[PBEsol] TaAsP (space group C2/m), neutral Ta vacancy, 36-atom cell: electronic density of states near the Fermi level (within about 0.4 eV) = 0.262 states/eV per atom
[PBEsol+D3] cubic K2AgSbCl6 (space group #225): cell volume per atom = 27.7 Å3/atom
[PBEsol] tetragonal GdNiSi (100) surface (space group #129), 4.0 Å film: avg. NN distance r_NN = 2.387 Å, film thickness measured between the outermost atomic centers = 2.091 Å, shortest interatomic distance = 2.272 Å
[PBEsol] HfTiN (space group Cmmm), (100) surface, 3.5 Å film: surface energy σ = 2.30 J/m2
[PBE] rhombohedral RbKH2 (space group #166): single-crystal elastic constant C33 = 25.09 GPa, single-crystal elastic constant C44 = 10.18 GPa, Voigt-Reuss-Hill Poisson ratio ν_VRH = 0.202, longitudinal wave velocity of the polycrystalline aggregate = 3.495 km/s, isotropic aggregate V_S = 2.135 km/s, elastic-constant Debye temperature T_D = 239.9 K
[PBEsol] GeBi2S2Te2, S-site Se (6-fold site) in a sheet, 1 in 8 (remark: doubtful): CBM depth below vacuum = 5.19 eV
[r2SCAN] TaWC (space group P3m1), (11-20) surface, 6.1 Å film: electronic density of states near the Fermi level (within about 0.2 eV) = 0.601 states/eV per atom
[HSEsol] glaserite-type K3NaCr2O8, O-site Br (2-fold site), 12.5% Br (remark: doubtful): calculated largest energy gap near the Fermi level = 2.159 eV
[PBEsol] tetragonal W2B (space group #140), neutral H interstitial defect, 24-atom cell, B-rich: formation enthalpy = 0.64 eV
[r2SCAN] hexagonal YRu3B2 (space group #191), Y-site Lu, 16.7% Lu: electronic density of states near the Fermi level (within about 0.4 eV) = 0.627 states/eV per atom
[HSE06@PBE] Pt4Se5S3, ultrathin sheet (remark: doubtful): CBM depth below vacuum = 4.18 eV
[PBEsol] breithauptite (NiSb), (11-20) surface plane, 3.9 Å film: electronic density of states near the Fermi level (within about 0.4 eV) = 0.503 states/eV per atom
[LDA] beta-Si3N4 (0001) surface, 7.2 Å film: surface energy σ = 3.14 J/m2; vs measured: Si3N4 (phase not stated): mean surface energy = 1.8 J/m² (clean powder surface)
[PBEsol] orthorhombic Cs2PdPt2Se4 (space group #69): cell volume per atom = 28.5 Å3/atom
[LDA] Ga3PN2 (space group Cmc21) (remark: doubtful: it includes the strain energy of another functional's geometry): enthalpy of mixing ΔH_mix from the P3m1 end members GaP and GaN = 123.9 meV atom⁻¹
[SevenNet-0 (machine-learned potential)] Ti2C (space group Fd-3m), (001) surface, 8.6 Å film: surface energy σ = 1.83 J/m2
[r2SCAN] Zr4N4Cl3I, ultrathin sheet: unit-cell parameter a = 7.174 Å, lattice parameter b = 8.238 Å, avg. NN distance r_NN = 2.333 Å, distance between the outermost atomic planes = 6.061 Å, mean I–neighbor distance (2 nearest neighbors) = 2.975 Å
[WC] MoSe2, ultrathin sheet: CBM depth below vacuum = 3.69 eV
[HSE06] tetragonal Li2PdH4 (101) surface (space group #139), 7.4 Å film: calculated energy band gap = 3.04 eV
[PBE] monoclinic In5GaAsSb5 (space group #8): enthalpy of formation = -0.12 eV/atom
[LDA] rhombohedral In2SeS (space group #160) (remark: doubtful: it includes the strain energy of another functional's geometry): enthalpy of formation = -0.53 eV/atom
[HSE06@PBE] trigonal Ga2SeS (space group #156), ultrathin sheet, 3 layers (remark: doubtful): valence band maximum below the vacuum level = 5.56 eV
[r2SCAN+SOC] rhombohedral InGaSe2 (space group #160): electron band mass = 0.11 m0
[PBE] rutile WO2 (space group P42/mnm), (100) surface, 5.0 Å film: surface energy σ = 1.69 J/m2